orthorhombic Al4NiPt (#65) by EAM (force field) (remark: doubtful: it relaxed to a cell whose proportions differ from the given one's by over 8%; without LO-TO splitting) => maximum zone-center phonon frequency (no LO-TO splitting) 315 1/cm
orthorhombic Pd2Ta (#71) by PBEsol (remark: without LO-TO splitting) => maximum zone-center phonon frequency (no LO-TO splitting) 209 1/cm
orthorhombic Ag2HgS2Se2Sn (#42), +1.2% biaxial strain parallel to (001) by PBEsol (remark: without LO-TO splitting) => maximum zone-center phonon frequency (no LO-TO splitting) 301 1/cm
cubic CdF6Si (#225) by AM05 (remark: without LO-TO splitting) => maximum zone-center phonon frequency (no LO-TO splitting) 701 1/cm
monoclinic Cl4F2Rb2Sn (#12), at the lattice parameters of Rb2GeF2Cl4 by HSE06 (remark: without LO-TO splitting) => maximum zone-center phonon frequency (no LO-TO splitting) 540 1/cm
orthorhombic CsPSSe2 (#71), -1.6% strain applied along the [100] axis by PBEsol (remark: without LO-TO splitting) => maximum zone-center phonon frequency (no LO-TO splitting) 509 1/cm
tetragonal CdCuHf (#129) by SevenNet-l3i5 (machine-learned potential) (remark: without LO-TO splitting) => maximum zone-center phonon frequency (no LO-TO splitting) 207 1/cm
orthorhombic SiTi (#63) by r²SCAN (remark: without LO-TO splitting) => maximum zone-center phonon frequency (no LO-TO splitting) 461 1/cm